Q: What does GGA-PBEsol give for Zn substituting for Al (Zn$_{Al}$) (next to 4 Sb) in Al$_3$In$_4$As$_2$Sb$_5$ (space group Cm) (site fraction 1/9)?
A: The theoretical highest occupied to lowest unoccupied eigenvalue gap is 0.000 eV.